Calculated properties

At the DD-PBE0 level, the O-site N dopant in amorphous InGaZnO (In/Ga/Zn = 1/1/2) (in place of an O atom that had two Ga neighbors at 1.80 and 1.88 Å and one Zn neighbor at 1.96 Å) (remark: a learned potential made the glass; not checked against measurements, and a related check on crystals missed; a single hole may be bound too weakly; one site in one model) shows an effective correlation energy U of 0.61 eV.
At the TASK level, a Si dangling bond (backed by three O) near the interface of SiO2 on Si(001) under 1.5% biaxial tension (3.6 Å into the a-SiO$_{2}$ from interface 2) (remark: one site in one model; the same calculation in HSE06 missed its lab check) shows an effective correlation energy U (charge 0) of 2.05 eV.
At the HISS level, an O vacancy in the near-interface region of a SiO$_{2}$/Si$_{3}$N$_{4}$ heterostructure (0.4 Å from interface 1 in a-SiO$_{2}$, coordinated by 2 Si) (remark: one site in one model; the carrier is trapped on other atoms nearby; the same calculation in HSE06 missed its lab check) shows an effective correlation energy U (charge 0) of 3.80 eV and an effective correlation energy U (charge -1) of 0.71 eV.
At the r²SCAN level, a C dangling bond (backed by three Si, a C adatom over a second-layer C) near the interface of nitrided SiO2 on the polar faces of 4H-SiC (0.4 Å into the amorphous SiO2 from interface 1, the Si face, (0001), of 4H-SiC against nitrided SiO2) (remark: one site in one model; the same calculation in HSE06 missed its lab check) shows an effective correlation energy U (charge 0) of 0.72 eV.
At the HSE06 (relaxed in HSE06) level, interstitial O in amorphous Ga2O3 (at a site where it rests at charge 0 as a peroxide ion, with O bonded to Ga at 1.86 Å, Ga at 2.16 Å, and O bonded to Ga at 1.90 Å, Ga at 2.16 Å) (remark: a learned potential made the glass; not checked against measurements, and a related check on crystals missed; one site in one model) shows an effective correlation energy U of -1.34 eV.
According to DD-PBE0, amorphous indium gallium oxide (In:Ga = 1:5 in atomic ratio) with interstitial oxygen (at a site where it rests at charge 0 as a peroxide ion, with O bonded to Ga at 1.96 Å, Ga at 1.98 Å, and O bonded to In at 2.06 Å, In at 2.26 Å) (remark: a learned potential made the glass; not checked against measurements, and a related check on crystals missed; a single hole may be bound too weakly; one site in one model) has an effective correlation energy U of -0.90 eV.
According to r²SCAN, a Si dangling bond (backed by two Si and one Ge, a centre of the Pb family) near the interface of SiO$_{2}$ on fully strained Si$_{0.75}$Ge$_{0.25}$(001) (a$_{∥}$ = a_Si) (in the Si$_{0.75}$Ge$_{0.25}$, 0.9 Å away from interface 1) (remark: one site in one model; the same calculation in HSE06 failed its lab check on Si and SiC) has an effective correlation energy U (charge 0) of 0.62 eV.
At the HSE06 (relaxed in HSE06) level, amorphous indium gallium oxide (In:Ga = 2:1 in atomic ratio) with interstitial oxygen (at a site where it rests at charge 0 as a peroxide ion, with O bonded to Ga at 2.02 Å, Ga at 2.02 Å, In at 2.30 Å, and O bonded to In at 2.20 Å, In at 2.21 Å) (remark: a learned potential made the glass; not checked against measurements, and a related check on crystals missed; one site in one model) shows an effective correlation energy U of -0.91 eV.